{"formula": "CSi7", "sg": "P-4m2", "case": "Mg substituting for Si (site 2 of 4), 1 in 28", "xc": "GFN1-xTB (tight binding)", "D(E) averaged from about 0.4 eV below to about 0.4 eV above EF [states/eV per atom]": 0.158}
{"formula": "beta-SbO2 (001) surface", "case": "3.9-Å-thick slab", "xc": "PW91", "remark": "doubtful: it includes the strain energy of another functional's geometry", "surface energy per unit area [J/m2]": 0.96}
{"formula": "InGa2Al3As5P", "sg": "Cm", "xc": "optB88-vdW", "remark": "doubtful: it includes the strain energy of another functional's geometry", "E_f [eV atom⁻¹]": -0.45}
{"formula": "orthorhombic Al8AuCuCo2Mn4", "sg": "Fmmm", "xc": "PET-OMat-S (machine-learned potential)", "B0 [GPa]": 140}